1. BaIrRhO6 (space group P312): hybrid DFT (HSE06) (remark: without LO-TO splitting) highest optical phonon frequency at Γ 725 1/cm
2. Ni6In2C (space group Fm-3m): revTPSS formation energy per atom -0.2 eV atom⁻¹
3. Al7N3Sb4 (space group R3): evGW0@r2SCAN theoretical smallest valence-to-conduction band gap at the same k-point 1.558 eV
4. MgAgCu2 (space group I4/mmm): DFT-PBEsol atomic volume 14 Å3/atom
5. Sr4GeS5 (space group I4): DFT-PBEsol lowest zone-centre optic mode frequency (negative when imaginary) 34.96 1/cm, mean clamped-ion dielectric constant 5.859, orientationally averaged refractive index in the long-wavelength limit 2.420, signed birefringence (nε − nω) -0.062
6. RuAlO4 (space group P21/c): DFT (LDA) DOS within ~0.4 eV of EF 0.589 states/eV per atom, spin polarization near the Fermi level -12.34 %, highest spin magnetic moment among all atomic sites 0.416 μ_B
7. RbScSe2 (space group R-3m): DFT-PBEsol Debye temperature derived from elastic moduli 268.6 K
8. CaLaPrZn (space group I4/mmm): MACE-MPA-0 (machine-learned potential) formation energy per atom -0.1 eV atom⁻¹